crystal & symmetry & case & functional & remark & energy difference ΔE with respect to the P$\bar{3}$m1 phase [meV/atom] \\
\hline
Zn$_{2}$InSb$_{2}$ & Fmm2, No. 42 & - & DFT-LDA & doubtful: it includes the strain energy of another functional's geometry & 46.18 \\
ZnAs2 & I4122 & - & DFT-LDA & - & -137.1 \\
Sc$_{2}$CI$_{2}$ & R$\bar{3}$m, No. 166 & relaxed from R$\bar{3}$m & SCAN+rVV10 & - & 0.49 \\
Ge3Sn4 & R3c & - & AM05 & doubtful: it includes the strain energy of another functional's geometry & 20.80 \\
MgIr$_{2}$Sn$_{2}$ & P4/nmm, No. 129 & - & r2SCAN+SOC & doubtful: it includes the strain energy of another functional's geometry & 208.3 \\
Cu3In2 & C2/m & - & BEEF-vdW & doubtful: it includes the strain energy of another functional's geometry & 32.11 \\
O1-NiO$_{2}$ & - & relaxed from C2/m & DFT-LDA & - & -0.37 \\
wurtzite MgTe & - & - & r2SCAN+D3(BJ) & - & -67.41 \\
Sr$_{3}$As$_{2}$ & Immm, No. 71 & - & DFT (PBEsol) & - & 86.73 \\